Compound, System, Functional, Remark, Result
interstitial N in a stack of orthorhombic Hf0.5Zr0.5O2 between W(001) electrodes with 6.0 more O per nm², "in the outermost atomic layer of the electrode at interface 1, areal density 7.5×10¹³ cm⁻²", DFT (PBEsol), one site in one model; not checked against measurements, "formation energy at the Fermi energy of the electrode, using the N2 molecule as the chemical potential reference -1.91 eV"
interstitial F in a stack of monoclinic HfO2(010) between TiN(001) electrodes with 7.5 extra O per nm², "0.6 Å from the outermost electrode layer at interface 1, areal density 9.4×10¹³ cm⁻²", DFT (PBEsol), one site in one model; includes a wider rearrangement of the stack; not checked against measurements, "formation energy at the Fermi energy of the electrode, using the F2 molecule as the chemical potential reference -2.40 eV"
TaN(001)/a-Al2O3/TaN(001) stack with an interstitial O, "1.8 Å from the outermost electrode layer at interface 2, areal density 8.0×10¹³ cm⁻²", HSE06 hybrid DFT, one site in one model; not checked against measurements, "formation energy at the Fermi energy of the electrode, using the O2 molecule as the chemical potential reference -5.32 eV"
substitutional C at the O site in an amorphous HfO2 stack between Ti3AlC(001) electrodes, "outermost electrode layer at interface 1, site coordinated by 1 Al + 2 Hf, 7.2×10¹³ cm⁻²", HSE06 hybrid DFT, one site in one model; the defect moves or rebonds away from this site; includes a wider rearrangement of the stack; run without spin; not checked against measurements, "defect formation energy (DFE) at the electrode's EF, w.r.t. C(graphite) and molecular O2 4.63 eV"
an O vacancy in a stack of monoclinic HfO2(001) between TaN(001) electrodes, "1.9 Å from the electrode's outer plane at interface 2, at a site bonded to 2 Hf + 1 Ta, 7.5×10¹³ per cm²", DFT (PBEsol), one site in one model; includes another atom's leaving its site; not checked against measurements, "formation energy at the Fermi energy of the electrode, using the O2 molecule as the chemical potential reference 5.00 eV; ΔE(O at this site → O interstitial inside the metal electrode), negative if downhill 2.90 eV; reaction energy for O scavenging from this site by an existing N vacancy in the electrode (negative = exothermic) 2.27 eV; energy to move O from this site to the nearer interface (negative if favorable) -0.74 eV"
interstitial N in an W(110)-electroded amorphous HfO2 stack with an areal O excess of 6.2 nm⁻², "1.3 Å from the outermost electrode layer at interface 1, areal density 8.8×10¹³ cm⁻²", r2SCAN meta-GGA, one site in one model; includes a wider rearrangement of the stack; not checked against measurements, "formation energy at the Fermi energy of the electrode, using the N2 molecule as the chemical potential reference -1.79 eV"
interstitial H in an Ru(0001)-electroded amorphous SiO2 stack with an areal O excess of 1.1 nm⁻², "in the electrode, 3.2 Å from interface 2, 10.5×10¹³ cm⁻²", r2SCAN meta-GGA, one site in one model; not checked against measurements, "formation energy at the Fermi energy of the electrode, using the H2 molecule as the chemical potential reference 0.32 eV"
TiN(001)/a-Al2O3/TiN(001) stack with an interstitial H, "7.4 Å off the electrode's outermost plane at interface 1, located in a-Al2O3, 8.6×10¹³ per cm²", r2SCAN meta-GGA, one site in one model; includes a wider rearrangement of the stack; only one void was searched; not checked against measurements, "formation energy at the Fermi energy of the electrode, using the H2 molecule as the chemical potential reference -0.35 eV"
substitutional Cl at the O site in orthorhombic Hf0.5Zr0.5O2 between TiN(111) electrodes with an excess of 5.6 O per nm², "1.6 Å from the outermost electrode layer at interface 2, site with 3 Ti + 1 Zr nearest neighbours, areal density 6.3×10¹³ cm⁻²", LAK, one site in one model; not checked against measurements, "ΔEf at the gate-electrode Fermi level, Cl2 and O2 molecules as references 4.68 eV"
extra H atom at an interstitial site in an Pt(111)/a-SiO2/Pt(111) sandwich, "10.4 Å off the electrode's outermost plane at interface 1, located in a-SiO2, 9.9×10¹³ per cm²", HSE06 hybrid DFT, one site in one model; a lone defect's would differ; includes a false magnetism of the electrode; far spins add noise; only one void was searched; not checked against measurements, "formation energy at the Fermi energy of the electrode, using the H2 molecule as the chemical potential reference 1.17 eV"
an O vacancy in a stack of amorphous Al2O3 between W(110) electrodes, "7.2 Å from the electrode's outer plane at interface 1, in the amorphous Al2O3, at a site bonded to 3 Al, 8.8×10¹³ per cm²", r2SCAN meta-GGA, one site in one model; not checked against measurements, "formation energy at the Fermi energy of the electrode, using the O2 molecule as the chemical potential reference 6.64 eV; ΔE(O at this site → O interstitial inside the metal electrode), negative if downhill 6.95 eV"
F on O's site in a stack of amorphous Al2O3 between Ru(0001) electrodes, "8.2 Å from the electrode's outer plane at interface 1, in the amorphous Al2O3, at a site bonded to 3 Al, 10.5×10¹³ per cm²", HSE06 hybrid DFT, one site in one model; includes another atom's leaving its site; includes a wider rearrangement of the stack; run without spin; not checked against measurements, "ΔEf at the gate-electrode Fermi level, F2 and O2 molecules as references -2.69 eV"
Al on Ti's site in a stack of amorphous HfO2 and amorphous SiO2 between TiN(001) electrodes with 1.7 more O per nm², "in the electrode's outer plane at interface 1 (with the amorphous HfO2), at a site bonded to 5 N + 1 O, 8.6×10¹³ per cm²", DFT (PBEsol), one site in one model; not checked against measurements, "defect formation energy with EF at the electrode's Fermi level, referenced to bulk fcc Al and hcp Ti 1.57 eV"
O on N's site in a stack of monoclinic ZrO2(010) between TiN(001) electrodes with 5.5 more O per nm², "electrode plane in contact with the oxide, interface 1, first shell of 5 Ti, defect coverage 9.2×10¹³ cm⁻²", HSE06 hybrid DFT, one site in one model; not checked against measurements, "ΔEf at the gate-electrode Fermi level, O2 and N2 molecules as references -2.40 eV"
O vacancy in Mo(110)/m-HfO2(010)/Mo(110), "in monoclinic HfO2, 7.1 Å from the outermost electrode layer at interface 2, site with 3 Hf nearest neighbours, areal density 9.4×10¹³ cm⁻²", LAK, one site in one model; not checked against measurements, "formation energy at the Fermi energy of the electrode, using the O2 molecule as the chemical potential reference 6.72 eV; ΔE(O at this site → O interstitial inside the metal electrode), negative if downhill 6.11 eV; energy to move O from this site to the nearer interface (negative if favorable) 1.79 eV"
an O vacancy in a stack of amorphous HfO2 between Ru(0001) electrodes, "5.2 Å from the electrode's outer plane at interface 2, in the amorphous HfO2, at a site bonded to 3 Hf, 10.5×10¹³ per cm²", r2SCAN meta-GGA, one site in one model; includes a wider rearrangement of the stack; a lone defect's would differ; not checked against measurements, "formation energy at the Fermi energy of the electrode, using the O2 molecule as the chemical potential reference 4.51 eV; ΔE(O at this site → O interstitial inside the metal electrode), negative if downhill 5.43 eV; energy to move O from this site to the nearer interface (negative if favorable) 1.24 eV"
H interstitial in a stack of amorphous SiO2 between two TaN(001) electrodes with 4.0 more O per nm², "1.6 Å from the outermost electrode layer at interface 1, areal density 8.0×10¹³ cm⁻²", r2SCAN meta-GGA, one site in one model; not checked against measurements, "formation energy at the Fermi energy of the electrode, using the H2 molecule as the chemical potential reference 0.06 eV"
F interstitial in a stack of amorphous SiO2 between two TiN(001) electrodes with 1.7 more O per nm², "2.0 Å from the outermost electrode layer at interface 1, areal density 8.6×10¹³ cm⁻²", r2SCAN meta-GGA, one site in one model; not checked against measurements, "formation energy at the Fermi energy of the electrode, using the F2 molecule as the chemical potential reference -4.79 eV"
interstitial O in a stack of amorphous Ta2O5 between TiN(001) electrodes with 5.2 more O per nm², "2.3 Å inside the electrode from interface 1, 8.6×10¹³ per cm²", LAK, one site in one model; the defect moves or rebonds away from this site; includes a wider rearrangement of the stack; not checked against measurements, "formation energy at the Fermi energy of the electrode, using the O2 molecule as the chemical potential reference 0.35 eV"
La in place of Mo in the Mo(110)/Al2O3 (amorphous)/Mo(110) heterostructure with a surplus of 6.2 O per nm², "outermost electrode layer at interface 1, site coordinated by 6 Mo + 3 O, 8.9×10¹³ cm⁻²", r2SCAN meta-GGA, one site in one model; not checked against measurements, formation energy at the electrode's Fermi level (against double hcp La and bcc Mo) -1.61 eV
interstitial H in a stack of amorphous SiO2 between Mo(110) electrodes with 1.8 more O per nm², "4.9 Å from the electrode's outer plane at interface 1, in the amorphous SiO2, 8.9×10¹³ per cm²", r2SCAN meta-GGA, one site in one model; includes a wider rearrangement of the stack; only one void was searched; not checked against measurements, "formation energy at the Fermi energy of the electrode, using the H2 molecule as the chemical potential reference -1.31 eV"
H at O's lattice site in an m-HfO2(010) stack between Pt(111) electrodes, "1.7 Å from the outermost electrode layer at interface 1, site with 2 Hf + 1 Pt nearest neighbours, areal density 9.4×10¹³ cm⁻²", HSE06 hybrid DFT, one site in one model; run without spin; not checked against measurements, "ΔEf at the gate-electrode Fermi level, H2 and O2 molecules as references 1.90 eV"